DFT results

GGA-PBEsol gives Ge replacing Al (GeAl) in AlPt7 in Fm-3m, cubic (substituted fraction x = 1/4) a substitution energy E_sub of 1.39 eV.
HSE predicts that a neutral Ru vacancy defect (VRu) in RhRuNbSc in F-43m, cubic (supercell of 32 atoms) has a density of states within about 0.4 eV of the Fermi energy of 0.637 states/eV per atom.
BEEF-vdW gives Pd8Pt2Rh in C2/m, monoclinic a density of states within about 0.4 eV of the Fermi energy of 1.701 states/eV per atom.
HSE predicts that Zr2BTe (11-20) in P63/mmc, hexagonal (film 5.4 angstroms in thickness) has a work function of 3.70 eV.